DFT results

When AgMn in Pm3̄m is calculated with SevenNet-0 (machine-learned potential) (remark: not the ground state), the polycrystalline shear modulus in the Voigt-Reuss-Hill approximation is 16.42 GPa, the E_Hill is 47.08 GPa, the elastic stiffness constant C11 is 122.4 GPa, the elastic stiffness constant C12 is 115.1 GPa, the elastic stiffness constant C44 is 38.87 GPa and the ν_H is 0.433. We ran SevenNet-0 (machine-learned potential) on ordered Ta₀.₅Nb₀.₅C in Fd3̄m and found that its polycrystalline shear modulus in the Voigt-Reuss-Hill approximation is 133.6 GPa, its E_Hill is 349.9 GPa, its ω_max(Γ) of the simulation cell is 642.4 cm^-1, its energy relative to the R3̄m ordering is 0.016 meV/atom, its ν_H is 0.310 and its longitudinal sound velocity v_l (polycrystalline) is 6.666 km s⁻¹. When Hg₃SSe₂ in I4̄m2 is calculated with Stillinger-Weber (force field), the polycrystalline shear modulus in the Voigt-Reuss-Hill approximation is 20.38 GPa, the E_Hill is 54.59 GPa, the elastic stiffness constant C11 is 86.47 GPa, the elastic stiffness constant C12 is 37.09 GPa, the elastic stiffness constant C13 is 46.37 GPa and the elastic stiffness constant C33 is 76.80 GPa. We ran r2SCAN on ordered Ta₀.₅Nb₀.₅P in Imm2 and found that its polycrystalline shear modulus in the Voigt-Reuss-Hill approximation is 118.2 GPa, its E_Hill is 297.3 GPa, its ν_H is 0.257, its longitudinal sound velocity v_l (polycrystalline) is 6.430 km s⁻¹, its transverse sound velocity v_t of the polycrystalline aggregate is 3.675 km s⁻¹ and its Debye temperature from elastic wave velocities is 483.2 K.